When AgBiO2 (C2/c) is calculated with r2SCAN, the shear elastic modulus is 11 GPa and the Young's modulus of elasticity is 30 GPa.

We ran r2SCAN on CaYNi4Si4 (P4/mmm) and found that its shear elastic modulus is 71 GPa and its Young's modulus of elasticity is 181 GPa.

When Cr3Si-type Zr3Hg is calculated with r2SCAN, the shear elastic modulus is 64 GPa and the Young's modulus of elasticity is 161 GPa.

We ran r2SCAN on Sc2Th2O7 (Fd-3m) and found that its shear elastic modulus is 94 GPa and its Young's modulus of elasticity is 242 GPa.

We ran r2SCAN on Nb12N13 (I-4m2) and found that its shear elastic modulus is 216 GPa and its Young's modulus of elasticity is 532 GPa.

When Li2Sr2IF5 (P4/nmm) is calculated with r2SCAN, the shear elastic modulus is 19 GPa and the Young's modulus of elasticity is 46 GPa.

When Hf4AsN4Te (Pmma) is calculated with r2SCAN, the shear elastic modulus is 68 GPa and the Young's modulus of elasticity is 178 GPa.

We ran r2SCAN on Ba5ScNb15O23F2 (I4mm) and found that its shear elastic modulus is 91 GPa and its Young's modulus of elasticity is 229 GPa.